- (100) Co2 Ga2 Y1 surface (space group I4/mmm), 6.0 Å thick film: DFT (PBEsol) DOS within ~0.2 eV of EF 1.098 states/eV per atom
- (100) Fe1 Sc1 Si1 surface (space group I4/mmm), 9.6 Å thick film: DFT (PBEsol) DOS within ~0.2 eV of EF 0.803 states/eV per atom, degree of spin polarisation around EF -38.89 %, highest spin magnetic moment among all atomic sites 1.561 μ_B
- B2 Co2 Gd1, slab cut parallel to the (101) plane, thickness ≈ 10 Å: DFT (PBEsol) DOS within ~0.2 eV of EF 0.520 states/eV per atom, degree of spin polarisation around EF 6.86 %, highest spin magnetic moment among all atomic sites 6.992 μ_B
- Y4ScSe4 (space group I4/m), (110) surface, 18.5 Å film: vdW-DF-cx DOS within ~0.2 eV of EF 0.791 states/eV per atom